First-principles data

GGA-PBE predicts that CdTe2Zn (P3m1, No. 156) (+1.5% biaxial strain in (0001), no Poisson relaxation) (remark: without LO-TO splitting) has a highest phonon wavenumber at q = 0 (without LO–TO splitting) of 161 cm^-1.
SevenNet-l3i5 (machine-learned potential) predicts that TiNb2TaO8 (Pm) (remark: without LO-TO splitting) has a highest phonon wavenumber at q = 0 (without LO–TO splitting) of 612 cm^-1.